First-principles data

A (010)-oriented surface of ordered In0.5Al0.5P [Cm, #8] (10.0 Å thick film) was studied in HSE06@PBE, where its valence band maximum below the vacuum level equals 5.88 eV. Within PBE0@PBE, a (010)-oriented surface of ordered In0.5Ga0.25Al0.25As0.75P0.25 [Cm, #8] (8.2 Å thick film) is found to have a valence band maximum below the vacuum level of 5.86 eV.